DFT results

When interstitial Mo in monoclinic HfO2 (P21/c) (net spin 1 μB at charge +3 and 2 μB at charge +2, in a metastable form at charge +3) is calculated with DD-r²SCAN (remark: such values missed their lab check), the emission width at 0 K (electron capture at charge +3) is 0.53 eV.